First-principles data

the second transition state in the aqueous cleavage of the P-O bond of PO(OH)2-OSi(OH)3 (a cluster model of phosphosilicate glass) by water, 3 further explicit waters, in pure water, associative path; at this point: H transfer by ωB97M-V/SMD//B3LYP-D4 -> Wiberg index of the scissile P–O bond to the leaving group 0.53, net atomic charge of the phosphorus centre from intrinsic atomic orbitals 2.21 e, IAO charge on the leaving O -1.02 e
second transition state in the aqueous cleavage of the P-O bond of PO(OH)2-OPO(OH)2 (a cluster model of phosphosilicate glass) by acid hydrolysis with H3O⁺, 3 further explicit waters, etchant at 1 mol/L, associative path; at this point: P-O breaks and 3 H transfers by ωB97M-V/SMD//B3LYP-D4 -> Wiberg index of the scissile P–O bond to the leaving group 0.27, net atomic charge of the phosphorus centre from intrinsic atomic orbitals 2.26 e, IAO charge on the leaving O -1.03 e